Calculated properties

## Li4NH [I41/a], (110) surface, 8.5 Å thick film
HSE06@PBE results
VBM depth below vacuum: 4.26 eV

## NbWSe3Te [P3m1]
vdW-DF-cx results
remark: doubtful
density of electronic states g(E) within roughly 0.4 eV on either side of the Fermi level: 0.483 states/eV per atom

## TaWMo2S8 [Cm]
r2SCAN+D3(BJ) results
density of electronic states g(E) within roughly 0.4 eV on either side of the Fermi level: 0.243 states/eV per atom

## β-Si3N4 [P63/m], (0001) surface, 4.4 Å thick film
DFT (PBE) results
conduction band minimum below the vacuum level: 4.59 eV
experiment: Si3N4 (amorphous): electron affinity 2.1 eV

## β-Ge3N4, (0001) surface, 7.7 Å thick film
PBE0@PBE results
calculated minimum direct band gap: 2.696 eV

## TaVNb4N6 [P-62m]
PET-MAD-S 1.6 (machine-learned potential) results
C44: 199.7 GPa
highest zone-center phonon frequency of the computed cell: 694.4 1/cm
TaNb2N3–VNb2N3 mixing energy (P-62m endmembers as reference): -1.040 meV per atom
Voigt-Reuss-Hill Poisson ratio ν_VRH: 0.197
longitudinal wave speed c_L in a polycrystal: 7.766 km/s
S-wave velocity of the polycrystalline material: 4.773 km/s

## Zr [Cmcm], Ca substituting for Zr, under -1.5% of biaxial strain in the (10-10) plane, 12.5% Ca
AM05 results
remark: doubtful: the average over energy may be far from the value at the Fermi level itself, and can even change the other way
density of electronic states g(E) within roughly 0.4 eV on either side of the Fermi level: 1.092 states/eV per atom

## TaTi [Pm-3m], (110) surface, 6.9 Å film
MACE-MPA-0 (machine-learned potential) results
surface energy σ: 1.79 J m⁻²

## InGaO3 [R3c]
MACE-MPA-0+D3(BJ) (machine-learned potential) results
C44: 68.57 GPa
Voigt-Reuss-Hill Poisson ratio ν_VRH: 0.309
longitudinal wave speed c_L in a polycrystal: 6.270 km/s
S-wave velocity of the polycrystalline material: 3.296 km/s
θ_D from the mean sound velocity: 490.2 K

## half-Heusler ScAuSn, (110) surface, 11.5 Å thick film
DFT (PBE) results
mean nearest-neighbour (NN) spacing: 2.780 angstrom
slab thickness d between the centres of the outermost atoms: 9.767 angstrom
shortest interatomic contact: 2.687 angstrom

## Al6C3SeS2, (10-10) thin film, t_film ≈ 10 Å, surface ∥ parent {11-20}_hex
SCAN results
calculated minimum direct band gap: 1.861 eV

## monoclinic ZrO2 [P21/c], substitutional niobium impurity at the zirconium site, 12.5% Nb doping
mBJ results
total spin moment m_s of the cell: 1 μ_B
highest spin moment of any atom: 0.881 μ_B

## α-Ga4GeO8 [C2/m], Si substituting for Ga (6-fold site), 1 in 8
DFT (PBEsol) results
calculated largest energy gap near the Fermi level: 1.815 eV
calculated electronic gap between occupied and empty levels: 0.000 eV

## alpha-Hg2MoO4 [C2/c]
DFT-LDA results
harmonic mean of the directional hole effective masses: 0.522 m_e

## ZrTaSnSe4S2, free-standing 2D crystal
DFT (PBE) results
mean nearest-neighbour (NN) spacing: 2.583 angstrom
vertical height h between the lowest and highest atoms: 3.371 angstrom
lattice constant a: 3.683 angstrom
b-axis length: 19.60 angstrom
average distance d_avg from S to the 3 nearest atoms: 2.562 angstrom
average distance d_avg from Se to the 3 nearest atoms: 2.699 angstrom

## TiZrCN [R3m], substitutional tin impurity at the titanium site, 25% Sn doping
LAK results
density of electronic states g(E) within roughly 0.4 eV on either side of the Fermi level: 0.294 states/eV per atom